crystal; system; theory; remark; result
WSi2(110)/w-Al0.86B0.14N(0001)/WSi2(110) heterostructure under short-circuit boundary conditions; 8 cation planes thick, ordered alloy with zigzag chains of the rarer cation, tetragonal WSi2 strained to fit the film, single domain; r2SCAN+rVV10; "not checked against measurements; an interface reacted"; "P⊥ (E = 0, mid-film structure, vs. layered hexagonal) 137.2 μC/cm²; dielectric displacement at the film centre 135.9 μC/cm²; out-of-plane lattice strain in the center of the film relative to bulk under the same in-plane strain 0.0 %"
short-circuited IrAl(001)/Zn0.67Mg0.33O(0001)/IrAl(001) capacitor with a wurtzite film and Al-terminated electrodes; 8-cation-plane film, minority cations ordered in zigzag chains, CsCl-prototype IrAl strained to the film's in-plane lattice, single domain; r2SCAN+rVV10; "not checked against measurements; the electrode is strained by up to 6.2%; an interface reacted; a band edge is near the Fermi level in r2SCAN+rVV10, so carriers may spill into the film"; "P⊥ (E = 0, mid-film structure, vs. layered hexagonal) 84.5 μC/cm²; dielectric displacement at the film centre 85.9 μC/cm²"
metal-ferroelectric-metal stack of (001)-oriented Pca2_1 Hf0.5Zr0.5O2 and Si-terminated CoSi2(001) at zero bias; 8 cation planes thick, ordered alloy, fluorite-type CoSi2 strained to fit the film, abrupt single-domain model, polarization counted from cubic fluorite, with 1/2 O removed and 1/2 N added for each outermost cation at its top interface, polarized away from the top interface; r2SCAN+rVV10; "not checked against measurements; the electrode is strained by up to 5.1%"; "out-of-plane zero-field polarization of the structure at the film center, relative to cubic fluorite 55.4 μC/cm²; dielectric displacement at the film centre 55.4 μC/cm²; out-of-plane lattice strain in the center of the film relative to bulk under the same in-plane strain 0.0 %"
shorted metal-ferroelectric-metal structure of Pca2_1 HfO2(111) with Re(0001) as top and bottom electrodes; 6 cation layers, hexagonal close-packed Re strained into lattice match with the film, sharp-interface monodomain model, P relative to Fm-3m fluorite; r2SCAN+rVV10; not checked against measurements; "out-of-plane zero-field polarization of the structure at the film center, relative to cubic fluorite 34.2 μC/cm²; dielectric displacement at the film centre 34.8 μC/cm²; out-of-plane lattice strain in the center of the film relative to bulk under the same in-plane strain 0.0 %; mean out-of-plane polar shift between the cation and anion sublattices in the bulk 0.17 angstrom"
T-phase (P4mm) PbTiO3 (001) layer between two grounded Au (001) contacts; film of 16 cation layers, bottom termination TiO2, top termination PbO, face-centred cubic Au electrodes matched to the film lattice, ideal abrupt interfaces, single-domain, P directed away from the bottom interface; r2SCAN+rVV10; "not checked against measurements; the electrode is strained by up to 5.7%"; "zero-field polarization Pz of the local structure in the middle of the film 77.0 μC/cm²; dielectric displacement at the film centre 75.4 μC/cm²; out-of-plane lattice strain in the center of the film relative to bulk under the same in-plane strain -1.9 %"
a shorted capacitor of polar (Pca21) Hf0.5Zr0.5O2 (111) between Ir(111) electrodes; 6 cation planes thick, ordered alloy, fcc Ir strained to fit the film, abrupt single-domain model, polarization counted from cubic fluorite, with 1/2 O added for each outermost cation at its top interface, polarized toward the top interface; r2SCAN+rVV10; not checked against measurements; "out-of-plane zero-field polarization of the structure at the film center, relative to cubic fluorite 37.9 μC/cm²; dielectric displacement at the film centre 39.3 μC/cm²; out-of-plane lattice strain in the center of the film relative to bulk under the same in-plane strain -0.1 %; mean out-of-plane polar shift between the cation and anion sublattices in the bulk 0.17 angstrom"